scalar-relativistic r2SCAN gives the B + In system (two neutral atoms in free space) (spin-polarized (unrestricted), lowest state found) a net number of unpaired spins (0.125 Å apart) of 0.00, a net number of unpaired spins (0.15 Å apart) of 0.00, a net number of unpaired spins (0.2 Å apart) of 2, a net number of unpaired spins (0.25 Å apart) of 2, a net number of unpaired spins (0.3 Å apart) of 2 and a net number of unpaired spins (0.35 Å apart) of 2.